Calculated properties

HSE06 hybrid DFT gives a Mo substitutional on Si (Mo_Si) in 3C-SiC [F-43m] (3C polytype, charge +1, spin 1/2, about D2d symmetry, nucleus: Si with 4 C at 1.88 to 1.89 Å, 5.34 Å from the atom with the most spin, mean of 8 alike) a Voronoi spin population of the atom of 0.000 electrons.
PBEsol on HSE06 geometries gives the In-Cr pair (In_Si–Cr_i) in diamond cubic Si (charge 0, spin 5/2, about C3v symmetry, nucleus: Si with 4 Si at 2.35 to 2.36 Å, 4.5 Å from the atom with the most spin, mean of 3 alike) a Voronoi spin population of the atom of 0.011 electrons.
r2SCAN on HSE06 geometries gives a Fe substitutional on Y (Fe_Y) in cubic Y2O3 [Ia-3] (charge +1, spin 2, on the Y site with 6 O at a mean 2.28 Å, about Ci symmetry, nucleus: Y with 6 O at 2.22 to 2.39 Å, 3.43 Å from the atom with the most spin, mean of 2 alike) a Voronoi spin population of the atom of 0.004 electrons.
PBEsol on HSE06 geometries predicts that the N-H pair (N_O–H_i) in hexagonal La2O3 (charge -1, spin 1/2, on the O site with 6 La at a mean 2.73 Å, about C3v symmetry, nucleus: La with 7 O at 2.36 to 2.82 Å, 4.23 Å from the atom with the most spin, mean of 3 alike) (remark: this charge is never the stable one) has a Voronoi spin population of the atom of 0.044 electrons.